{"compound": "orthorhombic K₂VAs₂", "space_group": "Ibam", "system": "absolute temperature 600 K", "method": "r2SCAN+rVV10", "median speed (heat carriers along the best direction) [km/s]": 2.4, "median lifetime (heat carriers along the best direction) [ps]": 2.3}
{"compound": "monoclinic BaCrSe₂F", "space_group": "P2₁/m", "system": "absolute temperature 300 K", "method": "r2SCAN meta-GGA", "median speed (heat carriers along the best direction) [km/s]": 1.7, "median lifetime (heat carriers along the best direction) [ps]": 5.4}
{"compound": "orthorhombic EuAl₂Se₄", "space_group": "Cccm", "system": "absolute temperature 300 K", "method": "r2SCAN+rVV10", "median speed (heat carriers along the worst direction) [km/s]": 1.5, "median lifetime (heat carriers along the worst direction) [ps]": 13}
{"compound": "monoclinic BiAlS₃", "space_group": "P2₁/c", "system": "absolute temperature 300 K", "method": "r2SCAN+rVV10", "median speed (heat carriers along the worst direction) [km/s]": 1.3, "median lifetime (heat carriers along the worst direction) [ps]": 21}
{"compound": "orthorhombic Ca₃Ga₂P₄", "space_group": "Pnnm", "system": "absolute temperature 300 K", "method": "r2SCAN meta-GGA", "median speed (heat carriers along the best direction) [km/s]": 2.6, "median lifetime (heat carriers along the best direction) [ps]": 9.2}
{"compound": "tetragonal Ba₂Sr₂BiSbO", "space_group": "I4mm", "system": "absolute temperature 300 K", "method": "r2SCAN+rVV10", "median speed (heat carriers along the worst direction) [km/s]": 1.5, "median lifetime (heat carriers along the worst direction) [ps]": 23}
{"compound": "hexagonal W₃MoSe₈", "space_group": "P-6m2", "system": "absolute temperature 300 K", "method": "r2SCAN+rVV10", "median speed (heat carriers along the best direction) [km/s]": 2.3, "median lifetime (heat carriers along the best direction) [ps]": 48}
{"compound": "monoclinic MnPS₄", "space_group": "C2/m", "system": "absolute temperature 600 K", "method": "r2SCAN+rVV10", "median speed (heat carriers along the best direction) [km/s]": 3.7, "median lifetime (heat carriers along the best direction) [ps]": 5.3}
{"compound": "ε-vanadyl phosphate", "space_group": "Cc", "system": "absolute temperature 600 K", "method": "r2SCAN meta-GGA", "median speed (heat carriers along the best direction) [km/s]": 3.1, "median lifetime (heat carriers along the best direction) [ps]": 2.7}
{"compound": "monoclinic LiUNbO₆", "space_group": "P2₁/c", "system": "absolute temperature 300 K", "method": "r2SCAN meta-GGA", "median speed (heat carriers along the worst direction) [km/s]": 2.2, "median lifetime (heat carriers along the worst direction) [ps]": 8.9}
{"compound": "stibivanite (VSb₂O₅)", "space_group": "C2/c", "system": "absolute temperature 600 K", "method": "r2SCAN+U", "median speed (heat carriers along the best direction) [km/s]": 1.9, "median lifetime (heat carriers along the best direction) [ps]": 2.1}
{"compound": "NiPS3", "space_group": "C2/m", "system": "at 300 K", "method": "r2SCAN+rVV10", "median speed (heat carriers along the best direction) [km/s]": 3.3, "median lifetime (heat carriers along the best direction) [ps]": 14}
{"compound": "orthorhombic AgPd₂(PO₄)₂", "space_group": "Fddd", "system": "absolute temperature 300 K", "method": "r2SCAN meta-GGA", "median speed (heat carriers along the worst direction) [km/s]": 2.2, "median lifetime (heat carriers along the worst direction) [ps]": 19}
{"compound": "orthorhombic Sr₂GaAlSe₅", "space_group": "Cmc2₁", "system": "absolute temperature 300 K", "method": "r2SCAN+rVV10", "median speed (heat carriers along the worst direction) [km/s]": 1.5, "median lifetime (heat carriers along the worst direction) [ps]": 9.4}
{"compound": "monoclinic bismuth(III) selenide", "space_group": "P2₁/m", "system": "absolute temperature 300 K", "method": "r2SCAN+rVV10", "median speed (heat carriers along the worst direction) [km/s]": 0.83, "median lifetime (heat carriers along the worst direction) [ps]": 31}
{"compound": "CdCl2-type cobalt(II) chloride", "space_group": "R-3m", "system": "absolute temperature 300 K", "method": "r2SCAN+U+rVV10", "median speed (heat carriers along the worst direction) [km/s]": 1.5, "median lifetime (heat carriers along the worst direction) [ps]": 23}
{"compound": "AuPO4", "space_group": "C2/c", "system": "at 600 K", "method": "r2SCAN meta-GGA", "median speed (heat carriers along the worst direction) [km/s]": 1.5, "median lifetime (heat carriers along the worst direction) [ps]": 11}
{"compound": "tetragonal BiAl₂S₄", "space_group": "P4/nnc", "system": "absolute temperature 600 K", "method": "r2SCAN meta-GGA", "median speed (heat carriers along the worst direction) [km/s]": 1.6, "median lifetime (heat carriers along the worst direction) [ps]": 23}
{"compound": "rhombohedral NaSmTe₂", "space_group": "R-3m", "system": "absolute temperature 300 K", "method": "r2SCAN+rVV10", "median speed (heat carriers along the worst direction) [km/s]": 0.84, "median lifetime (heat carriers along the worst direction) [ps]": 12}
{"compound": "orthorhombic chromium antimony trisulfide", "space_group": "Pnma", "system": "absolute temperature 600 K", "method": "r2SCAN+rVV10", "median speed (heat carriers along the worst direction) [km/s]": 1.6, "median lifetime (heat carriers along the worst direction) [ps]": 11}
{"compound": "Se2S", "space_group": "C2", "system": "at 300 K", "method": "r2SCAN+rVV10", "median speed (heat carriers along the best direction) [km/s]": 1.9, "median lifetime (heat carriers along the best direction) [ps]": 5.3}
{"compound": "monoclinic Zn₂VO₄", "space_group": "C2/m", "system": "absolute temperature 300 K", "method": "r2SCAN+U", "median speed (heat carriers along the worst direction) [km/s]": 1.8, "median lifetime (heat carriers along the worst direction) [ps]": 1.4}
{"compound": "orthorhombic BaP₁₀", "space_group": "Cmc2₁", "system": "absolute temperature 600 K", "method": "r2SCAN meta-GGA", "median speed (heat carriers along the best direction) [km/s]": 2.3, "median lifetime (heat carriers along the best direction) [ps]": 2.0}
{"compound": "tetragonal Cu₂MgO₄", "space_group": "I4₁/amd", "system": "absolute temperature 600 K", "method": "r2SCAN meta-GGA", "median speed (heat carriers along the worst direction) [km/s]": 2.0, "median lifetime (heat carriers along the worst direction) [ps]": 12}
{"compound": "rhombohedral KLaTe₂", "space_group": "R-3m", "system": "absolute temperature 300 K", "method": "r2SCAN+rVV10", "median speed (heat carriers along the best direction) [km/s]": 1.1, "median lifetime (heat carriers along the best direction) [ps]": 15}
{"compound": "2H-SnS2", "space_group": "P-3m1", "system": "at 600 K", "method": "r2SCAN+rVV10", "median speed (heat carriers along the worst direction) [km/s]": 1.6, "median lifetime (heat carriers along the worst direction) [ps]": 37}
{"compound": "monoclinic InIrSe₃", "space_group": "C2/m", "system": "absolute temperature 600 K", "method": "r2SCAN meta-GGA", "median speed (heat carriers along the worst direction) [km/s]": 1.1, "median lifetime (heat carriers along the worst direction) [ps]": 28}
{"compound": "VTe", "space_group": "P4/nmm", "system": "at 600 K", "method": "r2SCAN+rVV10", "median speed (heat carriers along the worst direction) [km/s]": 1.1, "median lifetime (heat carriers along the worst direction) [ps]": 33}
{"compound": "orthorhombic LiSr₂NH₂", "space_group": "Pnma", "system": "absolute temperature 300 K", "method": "r2SCAN meta-GGA", "median speed (heat carriers along the worst direction) [km/s]": 2.2, "median lifetime (heat carriers along the worst direction) [ps]": 31}
{"compound": "monoclinic CuGeS₃", "space_group": "P2₁/m", "system": "absolute temperature 600 K", "method": "r2SCAN+rVV10", "median speed (heat carriers along the worst direction) [km/s]": 1.4, "median lifetime (heat carriers along the worst direction) [ps]": 13}
{"compound": "orthorhombic CsHoZnSe₃", "space_group": "Cmcm", "system": "absolute temperature 300 K", "method": "r2SCAN+rVV10", "median speed (heat carriers along the worst direction) [km/s]": 1.1, "median lifetime (heat carriers along the worst direction) [ps]": 16}
{"compound": "Ba2MnO3F", "space_group": "P4/nmm", "system": "at 300 K", "method": "r2SCAN+U", "median speed (heat carriers along the worst direction) [km/s]": 2.0, "median lifetime (heat carriers along the worst direction) [ps]": 15}